## Nb4W2Mo3 (space group P-3m1), (20-21) surface
r2SCAN meta-GGA results
specific surface energy: 3.30 J m-2

## Mn14FeGa (space group Cmmm), (111)-oriented surface
r2SCAN meta-GGA results
specific surface energy: 1.55 J m-2

## SmCoGe (space group Pnma), (201)-oriented surface
r2SCAN meta-GGA results
specific surface energy: 1.32 J m-2

## Zr9Mo4Co (space group P63/mmc), (10-11) surface, no spin
r2SCAN meta-GGA results
specific surface energy: 2.08 J m-2

## MgCd3Te4 (space group P-43m), (210)-oriented surface
r2SCAN+rVV10 results
specific surface energy: 0.46 J m-2

## Sc6Co2In (space group Immm), (011)-oriented surface
r2SCAN meta-GGA results
specific surface energy: 1.46 J m-2

## Ge5Te6 (space group R-3m), (0001)-oriented surface
r2SCAN+rVV10 results
specific surface energy: 0.18 J m-2

## HfZrW4 (space group F-43m), (100)-oriented surface
r2SCAN meta-GGA results
specific surface energy: 3.39 J m-2

## In3AsP2 (space group Cc), (010)-oriented surface
r2SCAN meta-GGA results
specific surface energy: 0.64 J m-2

## SrCu4Si2 (space group Cmmm), (130)-oriented surface
r2SCAN meta-GGA results
specific surface energy: 1.04 J m-2

## Mn5Ga6 (space group C2/m), (110) surface
r2SCAN meta-GGA results
specific surface energy: 1.27 J m-2

## Y2ZnO4 (space group C2/m), (100)-oriented surface
r2SCAN meta-GGA results
specific surface energy: 0.70 J m-2

## Tb3Au3Ga8 (space group Immm), (100)-oriented surface
r2SCAN meta-GGA results
specific surface energy: 1.04 J m-2

## 2H-LiNbSe2 (space group P6_3/mmc), (0001)-oriented surface
r2SCAN+rVV10 results
remark: may be polar
specific surface energy: 1.22 J m-2

## CsAs2Te4 (space group P-1), (101) surface
r2SCAN+rVV10 results
specific surface energy: 0.27 J m-2

## AgGa2AsSe2 (space group I-4m2), (001)-oriented surface
r2SCAN meta-GGA results
specific surface energy: 0.33 J m-2